Calculated properties

We ran r²SCAN on a film with its surfaces parallel to the (100) planes of Rb2MgHF3 (thickness ≈ 10 Å, indexed as {100} in the underlying tetragonal cell) and found that its ionization potential (IP) is 4.78 eV. We ran GGA-PBEsol on CaPd6Bi (P4/mmm) and found that its density of states within about 0.4 eV of the Fermi energy is 0.553 states/eV per atom. We ran rVV10 on a neutral S vacancy (site 4 of 4) in TaNb2MoS8 (P-6m2) (48-atom cell, from the pure elements) and found that its formation energy is 2.72 eV. When Cd substituting for Au in B11 TiAu (P4/nmm) (1 in 16) is calculated with MS0 (remark: doubtful: it includes the strain energy of another functional's geometry), the energy of substitution is 0.93 eV. When LiFeSnPbO6 (R3, No. 146) is calculated with SCAN (remark: doubtful: it includes the strain energy of another functional's geometry), the LiFePb2O6–LiFeSn2O6 mixing energy (R3 endmembers as reference) is 18.68 meV atom⁻¹. When the point defect Cr_Mo (site 2 of 3) in Mo3VSe3Te5 (P3m1, No. 156) (1/9 substitution) is calculated with rVV10, the density of states within about 0.4 eV of the Fermi energy is 0.242 states/eV per atom, the spin polarisation in the vicinity of the Fermi level is -1.80 %, the total spin magnetic moment of the cell is 2.628 μ_B and the maximum local spin moment is 1.089 μ_B. We ran HSE06 on a neutral As vacancy (site 4 of 4) in GaAl6As7 (I-4m2) (28-atom cell) and found that its theoretical largest gap near E_F is 0.816 eV and its theoretical ε(lowest unoccupied) − ε(highest occupied) is 0.000 eV. We ran r²SCAN+rVV10 on the point defect Te_P in FePSe (P21/c, No. 14) (1/12 substitution) and found that its theoretical ε(lowest unoccupied) − ε(highest occupied) is 0.000 eV.